Compound & Case & Theory & Remark & E(TS) w.r.t. isolated passivated site (q = 0) + gas-phase H2O [eV] & E_final − [E(isolated neutral passivated site) + E(H2O, gas)] [eV] \\
\hline
Si(001)/SiO2 interface, model 3 & Si dangling bond (backed by three Si, a centre of the Pb family) near the interface, 0.9 Å into the Si from interface 1, total charge 0, reaction: Si-H + H2O → Si-OH + H2 & r²SCAN+rVV10 & one path at one site in one model; not checked against measurements & 1.10 & -0.68 \\